First-principles data

With r2SCAN+rVV10, we obtain for a Pca2_1 Hf0.5Zr0.5O2(111) ferroelectric capacitor with Pt(111) electrodes under short-circuit boundary conditions (6 cation planes thick, ordered alloy, fcc Pt strained to fit the film, abrupt single-domain model, polarization counted from cubic fluorite, with 1 O removed for each outermost cation at its top interface, polarized away from the top interface) (remark: not checked against measurements; an electrode reconstructed in the reference capacitor) a change in conduction band offset at the top electrode relative to the stoichiometric interface of -0.78 eV. Calculations on a shorted capacitor of polar (Pca21) Hf0.5Zr0.5O2 (001) between N-ended TiN(111) electrodes (8 cation planes thick, ordered alloy, rock-salt TiN strained to fit the film, abrupt single-domain model, polarization counted from cubic fluorite, with 1/2 H added for each outermost cation at its top interface, polarized toward the top interface) with RPBE on r2SCAN+rVV10 geometries (remark: not checked against measurements; an electrode reconstructed; an electrode reconstructed in the reference capacitor) yield a change in conduction band offset at the top electrode relative to the stoichiometric interface of -0.29 eV.